Calculated properties

Task: estimate the revPBE result for the (111) surface of LiAu3 in Pm-3m (6.9 Å film) (remark: doubtful: it includes the strain energy of another functional's geometry).
Answer: surface energy γ 0.50 J/m²

Task: estimate the WC result for the (110) surface of B2 RuAl in Pm-3m (12.6 Å film) (remark: doubtful: it includes the strain energy of another functional's geometry).
Answer: surface energy γ 2.53 J/m²

Q: What does DFT-PBEsol give for monoclinic ZnWO<sub>4</sub> (001) (5.0 Å thick film) (remark: doubtful: it includes the strain energy of another functional's geometry)?
A: The surface energy γ is 0.80 J/m².

Q: What does DFT-PBE give for the (001) surface of CoNi2Si6 in Immm (17.0 Å film) (remark: doubtful: it includes the strain energy of another functional's geometry)?
A: The surface energy γ is 1.30 J/m².

Q: What does DFT-PBEsol give for ordered Ga<sub>0.4</sub>Al<sub>0.6</sub>Sb (100) in C2, #5 (19.4 Å thick film)?
A: The surface energy γ is 0.83 J/m².

Q: What does DFT-PBEsol give for the (100) surface of beta-Ga2O3 in C2/m (6.1 Å film) (remark: doubtful: it includes the strain energy of another functional's geometry)?
A: The surface energy γ is 0.69 J/m².

Q: What does PET-OMAD-S (machine-learned potential) give for delafossite PdCoO<sub>2</sub> (11-20) (4.2 Å thick film)?
A: The surface energy γ is 1.73 J/m².

Task: estimate the DFT (LDA) result for FeNiB<sub>2</sub> (010) in Pmn2<sub>1</sub>, #31 (10.4 Å thick film) (remark: doubtful: it includes the strain energy of another functional's geometry).
Answer: surface energy γ 3.03 J/m²

Q: What does DFT (LDA) give for the (110) surface of MgO in Fm-3m (19.3 Å film) (remark: doubtful: it includes the strain energy of another functional's geometry)?
A: The surface energy γ is 2.63 J/m².
Experimentally, MgO (Fm-3m) has a mean surface energy of 1 J/m² (298 K, in vacuum or inert gas).

Task: estimate the vdW-DF result for ordered Mg<sub>0.25</sub>Zn<sub>0.75</sub>O (11-20) in P3m1, #156 (6.5 Å thick film) (remark: doubtful: it includes the strain energy of another functional's geometry).
Answer: surface energy γ 1.34 J/m²

Task: estimate the DFT-PBE result for rutile HfO<sub>2</sub> (001) in P4<sub>2</sub>/mnm, #136 (4.8 Å thick film) (remark: doubtful: it includes the strain energy of another functional's geometry).
Answer: surface energy γ 2.26 J/m²

Task: estimate the DFT-PBE result for CoAgAs<sub>4</sub> (11-20) in R-3m, #166 (4.2 Å thick film).
Answer: surface energy γ 0.29 J/m²

Q: What does PET-OMat-S (machine-learned potential) give for TaP (11-20) in P-6m2, #187 (8.2 Å thick film)?
A: The surface energy γ is 2.35 J/m².

Task: estimate the MACE-MPA-0+D3(BJ) (machine-learned potential) result for TaAs (110) in I4<sub>1</sub>md, #109 (6.1 Å thick film).
Answer: surface energy γ 2.36 J/m²

Q: What does MEAM (force field) give for fcc Li (001) (10.8 Å thick film)?
A: The surface energy γ is 0.41 J/m².

Q: What does PET-MAD-S 1.6 (machine-learned potential) give for CdSb (010) in Pbca, #61 (12.2 Å thick film)?
A: The surface energy γ is 0.44 J/m².

Q: What does optB88-vdW give for IrNi<sub>3</sub> (11-20) in R-3m, #166 (5.2 Å thick film) (remark: doubtful: it includes the strain energy of another functional's geometry)?
A: The surface energy γ is 2.79 J/m².

Q: What does PET-OMat-S (machine-learned potential) give for MnNi<sub>4</sub> (110) in I4/mmm, #139 (6.9 Å thick film)?
A: The surface energy γ is 2.20 J/m².

Task: estimate the PET-MAD-S 1.6 (machine-learned potential) result for PtPdGeSi (010) in Pmc2<sub>1</sub>, #26 (12.2 Å thick film).
Answer: surface energy γ 1.59 J/m²

Q: What does DFT-PBEsol give for tetragonal WSi<sub>2</sub> (110) in I4/mmm, #139 (6.9 Å thick film) (remark: doubtful: it includes the strain energy of another functional's geometry)?
A: The surface energy γ is 2.53 J/m².

Q: What does DFT-r2SCAN give for Sr<sub>4</sub>PdPb (100) in Pmn2<sub>1</sub>, #31 (8.0 Å thick film) (remark: doubtful: it includes the strain energy of another functional's geometry)?
A: The surface energy γ is 0.45 J/m².

Q: What does DFT-r2SCAN give for the (110) surface of zinc-blende GaN in F-43m (4.9 Å film)?
A: The surface energy γ is 2.10 J/m².

Q: What does PBE+U give for ordered Mg<sub>0.6</sub>Zn<sub>0.4</sub>O (100) in C2/m, #12 (8.6 Å thick film) (remark: doubtful: it includes the strain energy of another functional's geometry)?
A: The surface energy γ is 2.55 J/m².

Task: estimate the DFT-PBE result for ordered Al<sub>0.5</sub>In<sub>0.5</sub> (101) in P4/mmm, #123 (5.1 Å thick film).
Answer: surface energy γ 0.44 J/m²

Task: estimate the DFT-PBE result for NbAs (100) in I4<sub>1</sub>md, #109 (6.9 Å thick film) (remark: doubtful: it includes the strain energy of another functional's geometry).
Answer: surface energy γ 2.16 J/m²

Q: What does DFT-PBE give for ordered Sn<sub>0.2</sub>Ge<sub>0.8</sub>Se<sub>0.2</sub>Te<sub>0.8</sub> (11-20) in R3m, #160 (4.2 Å thick film) (remark: doubtful: it includes the strain energy of another functional's geometry)?
A: The surface energy γ is 0.15 J/m².

Task: estimate the DFT (LDA) result for ordered Ga<sub>0.75</sub>Al<sub>0.25</sub>As (010) in Cm, #8 (7.9 Å thick film).
Answer: surface energy γ 0.73 J/m²

Q: What does PET-OMat-S (machine-learned potential) give for YNiSi<sub>3</sub> (100) in Cmmm, #65 (7.8 Å thick film)?
A: The surface energy γ is 1.46 J/m².

Task: estimate the PET-OMat-S (machine-learned potential) result for In<sub>3</sub>Al<sub>3</sub>SbP<sub>2</sub>As<sub>3</sub> (10-10) in P31m, #157 (18.6 Å thick film).
Answer: surface energy γ 0.47 J/m²

Q: What does TPSS give for the (11-20) surface of In2GaAlN4 in P3m1 (8.4 Å film) (remark: doubtful: it includes the strain energy of another functional's geometry)?
A: The surface energy γ is 1.28 J/m².

Q: What does SevenNet-l3i5 (machine-learned potential) give for the (001) surface of Th2S3-type Ti2O3 in Pnma (12.3 Å film)?
A: The surface energy γ is 1.57 J/m².

Q: What does DFT-r2SCAN give for anti-CdI2-type Ag<sub>2</sub>O (11-20) (7.7 Å thick film)?
A: The surface energy γ is 1.06 J/m².